ε-GaSe, 2D sheet, 4 monolayers by PBE+D3(BJ) -> E_vac − E_CBM 4.08 eV [measured: GaSe (phase not stated): electron affinity 3.35 eV]
NiAs-type CuSn(10-10) slab in No. 194, 7.1 Å slab by DFT-PBE -> work function φ 4.01 eV
In2YN3 in No. 164 by DFT-PBE -> theoretical E_g^dir 0.787 eV
Zn2CdMgO4(0 1 0) slab in No. 8, 6.7 Å slab by DFT-PBEsol -> IP 5.80 eV